First-principles data

BaGe4O9 (P321), wavelength: 193, thickness: 2000, diameter: 50, bias: 3, gap: HSE06, bands: semilocal, electron mobility: 66 | a photodiode's simulation (drift-diffusion from r2SCAN and HSE06, with an input set by hand) (remark: with an input set by hand) | bandwidth (BW) as a photodiode: 4.61 GHz | quantum efficiency η at λ = 193 nm: 100 % | bandwidth-efficiency product (BEP): 4.61 GHz | saturation photocurrent density: 373.2 A/cm²
As2Cs2Pd (Cmcm) | HSE06 | cell volume per atom: 34.9 Å³ per atom
orthorhombic MgSiN2 (Pna21) | r2SCAN | κ_lat along the highest-conductivity axis (T = 300 K, r²SCAN): 60.83 W m-1 K-1
GdLa2O3 (P-3m1) | r2SCAN, with independent particles | extinction coefficient k of the film at 365 nm: 1.12 | film RI at 365 nm: 1.19
AlBiO3 (Pcca) | HSE06 | theoretical band gap Eg: 3.54 eV
MgPdZn2 (I4/mmm) | r2SCAN+rVV10 | magnetic moment: 0.00 μ_B/atom
BeGe2N4Zn (I-4) | HSE06 | theoretical smallest valence-to-conduction band separation at the same k-point: 3.86 eV | theoretical density: 5.60 g/cm3 | decomposition energy (negative if stable): 46 meV per atom
Cu3Se4Ti (P-43m) | r2SCAN | superconducting gap variation over the Fermi surface (r2SCAN): 29 % | intrinsic coherence length ξ0 from r²SCAN: 107 nm | London magnetic penetration depth of the defect-free crystal from r2SCAN: 112 nm | r2SCAN product λ⟨ω²⟩ of EPC constant and mean square phonon frequency: 210 meV² | α²F-weighted log-average phonon energy from r2SCAN: 12.9 meV